First-principles data

PBEsol run on YScP2 (space group R-3m) finished: incompressibility = 97 GPa
PET-OMat-S (machine-learned potential) run on Ti2Ru4AgAl3 (space group P4mm) finished: incompressibility = 156 GPa
GAM run on Cd2SiTe4 (space group I-42m) finished: incompressibility = 21 GPa
PBEsol run on D1a WNi4 finished: incompressibility = 264 GPa
PBEsol run on Cu2MnSiSe2Te2 (space group Fmm2) finished: incompressibility = 63 GPa
HSE06 run on ZnLaYAl (space group F-43m) finished: incompressibility = 57 GPa
PBEsol run on Ca6SSe3Te2 (space group C2/m) finished: incompressibility = 48 GPa
PBEsol run on MgCo2B2 (space group I4/mmm) finished: incompressibility = 198 GPa
LDA run on CsBiF4 (space group P4/mmm) finished: incompressibility = 72 GPa
SevenNet-l3i5 (machine-learned potential) run on NbMoGe2Si2 (space group Amm2) finished: incompressibility = 178 GPa
rVV10 run on ZrTi2S5Se (space group P3m1) finished: incompressibility = 40 GPa
PBEsol run on InGaAl2Sb4 (space group P-4m2) finished: incompressibility = 50 GPa
HSE06 run on TiPdZnAl (space group F-43m) finished: incompressibility = 142 GPa
PET-MAD-S 1.6 (machine-learned potential) run on Cu2ZnSiS2Se2 (space group Fmm2) finished: incompressibility = 74 GPa
MACE-MPA-0 (machine-learned potential) run on MgNi2Al (space group P63/mmc) finished: incompressibility = 103 GPa
PBEsol run on Sr8Pt2PdAu (space group P-1) finished: incompressibility = 18 GPa